With rVV10, we obtain for Pd3TeS3Se2 (space group P3m1) a bulk modulus of 64 GPa.

With PBEsol, we obtain for LaPd2Al (space group #166) a bulk modulus of 93 GPa.

Calculations on Zn4SSeTe2 (space group #121) with Stillinger-Weber (force field) yield a bulk modulus of 82 GPa.

Calculations on Cd4HgS3Te2 (space group #160) with PBEsol yield a bulk modulus of 50 GPa.